According to optB88-vdW//rev-vdW-DF2, the reaction Ni(EtCp)2* + H* → Ni(EtCp)* + EtCpH* on Ni/Si-terminated NiSi(111) (EtCpH: 1-ethylcyclopentadiene) (remark: the same calculation in rev-vdW-DF2 missed its lab check; the path may rise further; only an estimate, as no saddle converged) has an activation barrier from the separately adsorbed reactants of 1.76 eV. According to HSE06 on r²SCAN+rVV10 geometries, yttrium-doped Hf0.5Zr0.5O2 in the polar Pca2_1 phase, Y on 12.5% of cation sites with compensating V_O on 3.12% of O sites (stress-free, one quasi-random Hf14Zr14Y4O62 cell, uniform polarization reversal through the tetragonal structure) (remark: not checked against measurements; the reversed state isn't stable) has a barrier to reach the tetragonal phase of 20.6 meV per formula unit. At the r²SCAN ΔSCF on r²SCAN+rVV10 geometries level, a C atom (in C4H10Al; bonded to 2 H, C and Al, and to Ir of the surface) of reacted AlEt3 (split into C4H10Al (on Ir and O) and C2H5 (on O)) on 0.25 ML O(fcc)/Ir(111)-(2×2) (coverage 0.98 per nm²) (remark: its lab check passed, but had no case like this; other products may be lower) shows a core-level C 1s binding energy (from the Fermi level, calibrated to one measured line) of 283.74 eV. At the GGA-PBEsol level, layered hexagonal GaN doped with 8.33 cat% Lu, held flat (clamped to the wurtzite phase's (0001) plane at 0% biaxial strain, one quasi-random Ga44Lu4N48 cell) (remark: the same calculation in HSE06 missed its lab check) shows a calculated band gap (counting any defect levels) of 1.8 eV. At the RPBE ΔSCF on r²SCAN+rVV10 geometries level, a surface Ru atom (bonded to 6 Al and 4 Ru, and to O and C of the adsorbate; 0.1 Å above the adsorbate-free surface's top heavy atom) beside reacted Co(CO)3(NO) (split into C2CoNO3 (on Al and Ru) and CO (on Ru)) on bare, unpassivated (110) RuAl (coverage 1.00 per nm²) (remark: its lab check passed, but had no case like this; other products may be lower) shows a core-level Ru 3d5/2 binding-energy shift (relative to the substrate's own line) of 0.08 eV. According to r²SCAN+rVV10, the reaction O-[C3H9Si]* + MoOF4 → O-MoOF3* + [C3H9Si]F at a full inhibitor layer of (dimethylamino)trimethylsilane (bound by SiMe3(NMe2) + H* → SiC3H9* + C2H7N; 2.8 per nm²) on amorphous SiO2 with 4.1 OH per nm² (1.45 nm² cell) (remark: not checked against measurements; an unconfirmed saddle; one patch of a glass that a learned potential made; the slab has a lower form) has a transition-state energy (relative to the separated reactants) of 0.55 eV and an activation barrier (from the adsorbed state) of 1.06 eV. At the GGA-PBEsol level, the planar-constrained layered hexagonal phase of GaN with 8.33% of the cations replaced by Mg and 8.33% of the anions by O (stress-free, one quasi-random Ga44Mg4N44O4 cell) (remark: the same calculation in HSE06 missed its lab check) shows a calculated band gap (counting any defect levels) of 1.4 eV. According to r²SCAN+rVV10, polar orthorhombic (Pca21) Hf0.5Zr0.5O2 with Sr on 3.12% of the cation sites and compensating vacancies on 1.56% of the O sites ((001) film at -1% biaxial strain, one quasi-random Zr16Hf15SrO63 cell, single domain, axis 1 the long one and 3 along the polarization as counted from fluorite) (remark: not checked against measurements) has an elastic constant C44 of 91 GPa, an elastic constant C55 of 92 GPa and an elastic constant C66 of 128 GPa. According to GGA-PBEsol, the band of the Si-H stretch of SiH bonded to three Si (one mode per cell) at the reacting site after the step GeH4(g) → GeH3* + H* (at neighbouring atoms of two dimers in one row (bare Si and bare Ge)) on clean Si(001)-(2×1) surface (2.4 nm² cell) (remark: not checked against measurements; the product may have lower forms) has an infrared intensity (per cell, field normal to the surface) of 14 km/mol. According to B3LYP-D4/C-PCM, the aqueous cleavage of the Si-N bond of Si(NH2)3-NHSiF3 (a cluster model of silicon nitride) by HF with H3O⁺ (3 further explicit waters, etchant at 1 mol/L, its parts already together, associative path) (remark: this method missed its lab check; probably overstates the barrier, as another protonated group would leave first; ωB97M-V's Si-N barriers are far below those from measured etch rates) has a Gibbs energy rise at 25 °C (between the two points that set ωB97M-V's barrier) of 88.3 kJ/mol. According to r²SCAN+rVV10, AlN(10-10), with one OH on each top Al and one H on each top N (0.93 nm² cell) has a highest occupied level of the slab's upper half (relative to vacuum) of -6.93 eV and a lowest unoccupied level of the slab's upper half (relative to vacuum) of -1.84 eV. According to B2GP-PLYP-D3(BJ)//ωB97X-D3(BJ), the gas-phase dissociative ionization e⁻ + SnEtCl2 → SnCl2⁺ + C2H5 + 2 e⁻ (remark: not checked against measurements) has a thermochemical threshold energy at 0 K of 10.78 eV.